Computed values

| Formula | Symmetry | System | Method | Remark | ⁸⁹Y isotropic hyperfine coupling constant [MHz] | ⁸⁹Y uniaxial hyperfine constant (A∥ − a_iso)/2 [MHz] |
|---|---|---|---|---|---|---|
| cubic Y2O3 | Ia-3 | vacancy of O next to a vacancy of O, charge -1, spin 1/2, about C2 symmetry, nucleus: Y with 4 O at 2.31 to 2.34 Å, with the most spin | HSE | hardly checked against measurements for such a metal; the orbital term is left out, and may be large; the isotropic part lacks core polarization | -21.1 | -4.23 |